| Compound | System | Functional | Remark | Arrhenius activation energy of molecular desorption at 250 °C [eV] | log10 k_des (k_des in s⁻¹) for desorption of the intact molecule at 150 °C | log10 k_des (k_des in s⁻¹) for desorption of the intact molecule at 250 °C | log10 k_des (k_des in s⁻¹) for desorption of the intact molecule at 350 °C | log10 k_des (k_des in s⁻¹) for desorption of the intact molecule at 450 °C |
|---|---|---|---|---|---|---|---|---|
| amorphous SiO2 with 4.1 OH per 100 Å² of surface | (ethylcyclopentadienyl)(pyrrolyl)ruthenium adsorbed, 1.45 nm² cell | transition-state theory on HSE06-D3(BJ)//r2SCAN+rVV10 | not checked against measurements; one patch of a glass that a learned potential made; the slab has a lower form | 1.54 | 0.4 | 3.9 | 6.3 | 8.0 |